First-principles data

Co₃Cu (P-3m1) (biaxially strained by -1.5% in the (11-20) plane) was studied in MEAM (force field), where its elastic strain energy equals 5.018 meV/atom and its mean biaxial stress (tension positive) equals -4.799 GPa.